DFT results

SevenNet-0 (machine-learned potential) gives ordered TiPtGe0.6Si0.4 in R3m, no. 160 a shear modulus (VRH average) of 20.59 GPa, a VRH Young's modulus of 59.03 GPa, a C11 of 178.2 GPa, a C12 of 134.1 GPa, a C13 of 132.3 GPa and a C33 of 180.2 GPa.
DFT-PBEsol gives ordered AgGaTe0.5Se1.5 in Fmm2, no. 42 a shear modulus (VRH average) of 17.49 GPa, a VRH Young's modulus of 47.52 GPa, a Poisson's ratio from the Hill-averaged bulk and shear moduli of 0.358, a longitudinal sound speed in the polycrystalline material of 3.684 km s⁻¹, a speed of sound (shear waves, polycrystal) of 1.731 km s⁻¹ and a Debye temperature from elastic wave velocities of 196.8 K.
SevenNet-0 (machine-learned potential) predicts that S in P3_221, no. 154 (remark: doubtful: it relaxed to a cell whose proportions differ from the given one's by over 8%) has a shear modulus (VRH average) of 1.65 GPa, a VRH Young's modulus of 4.34 GPa, a C11 of 4.01 GPa, a C12 of 1.95 GPa, a C13 of 0.86 GPa and a C33 of 29.77 GPa. Experiment gives S (Fddd) a Young's modulus of 19.4 GPa. Experiment gives S (orthorhombic, Fddd) a shear modulus of 5.3 GPa (single crystal, 298 K, isotropic aggregate value).
PET-OMat-S (machine-learned potential) predicts that ZrRu2N3 in P-3m1, no. 164 has a shear modulus (VRH average) of 141.2 GPa, a VRH Young's modulus of 364.4 GPa, a C11 of 534.1 GPa, a C12 of 226.9 GPa, a C13 of 188.8 GPa and a C33 of 380.2 GPa.
PBE+D3(BJ) predicts that ZrS2 in P6_3mc, no. 186 has a shear modulus (VRH average) of 23.15 GPa, a VRH Young's modulus of 57.96 GPa, a C11 of 134.9 GPa, a C12 of 28.04 GPa and a C13 of 10.68 GPa.
PET-MAD-S 1.6 (machine-learned potential) gives HfPtSi in F-43m, no. 216 a shear modulus (VRH average) of 67.89 GPa, a VRH Young's modulus of 180.2 GPa, a C11 of 246.3 GPa, a C12 of 137.9 GPa, a C44 of 78.91 GPa and a Poisson's ratio from the Hill-averaged bulk and shear moduli of 0.327.
MACE-MPA-0 (machine-learned potential) gives GaAl4As4Bi in R3m, no. 160 a shear modulus (VRH average) of 27.39 GPa, a VRH Young's modulus of 72.56 GPa, a C11 of 112.0 GPa, a C12 of 51.25 GPa, a C13 of 44.02 GPa and a C33 of 117.7 GPa.
MACE-MPA-0 (machine-learned potential) gives Ta2Nb3CN4 in P3m1, no. 156 a shear modulus (VRH average) of 143.2 GPa, a VRH Young's modulus of 379.6 GPa, a C11 of 599.2 GPa, a C12 of 262.7 GPa, a C13 of 211.5 GPa and a C33 of 694.5 GPa.
MACE-MPA-0+D3(BJ) (machine-learned potential) predicts that KYSi2O6 in I-42m, no. 121 has a shear modulus (VRH average) of 161.0 GPa, a VRH Young's modulus of 391.1 GPa, a C11 of 497.1 GPa, a C12 of 41.05 GPa, a C13 of 163.1 GPa and a C33 of 328.7 GPa.
PET-OMat-S (machine-learned potential) predicts that FeCo2NiB2 in Cm, no. 8 has a shear modulus (VRH average) of 109.5 GPa, a VRH Young's modulus of 287.2 GPa, a Poisson's ratio from the Hill-averaged bulk and shear moduli of 0.312, a longitudinal sound speed in the polycrystalline material of 7.067 km s⁻¹, a speed of sound (shear waves, polycrystal) of 3.695 km s⁻¹ and a Debye temperature from elastic wave velocities of 596.7 K.
DFT (LDA) gives rhombohedral Sb in R-3m, no. 166 (relaxed from R-3m) a shear modulus (VRH average) of 31.42 GPa, a VRH Young's modulus of 77.34 GPa, a C11 of 108.0 GPa, a C12 of 29.40 GPa, a C13 of 29.57 GPa and a C33 of 56.90 GPa. In experiments on it, the shear modulus is 19.3 GPa, the Young's modulus is 78 GPa (293 K), the C11 is 101.3 GPa (single crystal, 295 K), the C12 is 31.4 GPa (trigonal, single crystal, 298 K), the C13 is 29.2 GPa (single crystal, 295 K) and the C33 is 45 GPa (single crystal, 295 K).
MACE-MPA-0+D3(BJ) (machine-learned potential) gives Mg2ZnCl6 in C2/m, no. 12 a shear modulus (VRH average) of 17.55 GPa, a VRH Young's modulus of 44.23 GPa and a Poisson's ratio from the Hill-averaged bulk and shear moduli of 0.260.
PET-OMat-S (machine-learned potential) gives NiRu2 in Immm, no. 71 a shear modulus (VRH average) of 128.4 GPa, a VRH Young's modulus of 329.1 GPa, a Poisson's ratio from the Hill-averaged bulk and shear moduli of 0.281, a longitudinal sound speed in the polycrystalline material of 6.129 km s⁻¹, a speed of sound (shear waves, polycrystal) of 3.380 km s⁻¹ and a Debye temperature from elastic wave velocities of 478.9 K.
SevenNet-l3i5 (machine-learned potential) predicts that MnPt2Pd9 in P-3m1, no. 164 has a shear modulus (VRH average) of 59.29 GPa, a VRH Young's modulus of 159.7 GPa, a C11 of 281.9 GPa, a C12 of 137.4 GPa, a C13 of 110.0 GPa and a C33 of 281.1 GPa.
MACE-MPA-0 (machine-learned potential) gives SnSiO4 in P-3m1 a shear modulus (VRH average) of 14.28 GPa, a VRH Young's modulus of 40.69 GPa, a C11 of 114.9 GPa, a C12 of 62.88 GPa, a C13 of 69.97 GPa and a C33 of 208.4 GPa.
MACE-MPA-0 (machine-learned potential) predicts that inverse perovskite Ba3PbO has a shear modulus (VRH average) of 20.26 GPa, a VRH Young's modulus of 50.84 GPa, a C11 of 61.13 GPa, a C12 of 21.27 GPa, a C44 of 20.48 GPa and a Poisson's ratio from the Hill-averaged bulk and shear moduli of 0.255.
MACE-MPA-0 (machine-learned potential) predicts that SrCuOSe in Cmcm, no. 63 has a shear modulus (VRH average) of 26.42 GPa and a VRH Young's modulus of 68.01 GPa.
SevenNet-0 (machine-learned potential) gives PtNiAl3 in P3m1, no. 156 a shear modulus (VRH average) of 37.99 GPa, a VRH Young's modulus of 104.3 GPa, a C11 of 186.8 GPa, a C12 of 114.3 GPa, a C13 of 97.85 GPa and a C33 of 239.1 GPa.
PET-OMat-S (machine-learned potential) predicts that RePt2Ni in P4/mmm, no. 123 has a shear modulus (VRH average) of 77.86 GPa, a VRH Young's modulus of 213.9 GPa, a C11 of 333.9 GPa, a C12 of 266.5 GPa, a C13 of 239.7 GPa and a C33 of 379.5 GPa.
WC predicts that CaMg2Bi2 in P-3m1, no. 164 has a shear modulus (VRH average) of 24.49 GPa, a VRH Young's modulus of 60.64 GPa, a C11 of 73.55 GPa, a C12 of 26.71 GPa and a C13 of 21.81 GPa.
SevenNet-0 (machine-learned potential) gives PdNiGe2 in Pmn2_1, no. 31 a shear modulus (VRH average) of 22.12 GPa and a VRH Young's modulus of 62.44 GPa.
MACE-MPA-0 (machine-learned potential) predicts that Sr2RuNbO6 in P4/mmm, no. 123 has a shear modulus (VRH average) of 64.60 GPa, a VRH Young's modulus of 169.9 GPa, a C11 of 270.4 GPa, a C12 of 101.5 GPa, a C13 of 102.3 GPa and a C33 of 228.4 GPa.
PET-OMat-S (machine-learned potential) gives FeMn2CGa in P4/mmm, no. 123 a shear modulus (VRH average) of 80.78 GPa, a VRH Young's modulus of 203.2 GPa, a C11 of 295.0 GPa, a C12 of 58.10 GPa, a C13 of 60.21 GPa and a C33 of 313.5 GPa.
PET-OMAD-S+D3(BJ) (machine-learned potential) predicts that ordered GeS1.5Se0.5 in P3m1, no. 156 has a shear modulus (VRH average) of 29.18 GPa, a VRH Young's modulus of 72.94 GPa, a C11 of 149.1 GPa, a C12 of 51.51 GPa, a C13 of 18.59 GPa and a C33 of 46.21 GPa.